compound & case & theory & remark & result \\
\hline
RuCp2 adsorbed on bare CoSi2(111), ending in a Si-Co-Si trilayer & molecular adsorbate, areal density 0.91 nm⁻² & rev-vdW-DF2 & not checked against measurements & adsorption energy (negative if bound) -0.58 eV \\
4H-SiC & ruthenium substituting for silicon, 4H, Si(h) site, neutral defects at 1×10²⁰ cm⁻³, directionally averaged & PBEsol (partly with r²SCAN force constants) + T-matrix and Boltzmann transport & the same calculation in r2SCAN missed its lab check; from a small supercell, whose images affect the defect strongly & decrease in the lattice contribution to the thermal conductivity at room temperature 62 %; added lattice thermal resistivity Δ(1/κL) at room temperature 3.8 m K/kW \\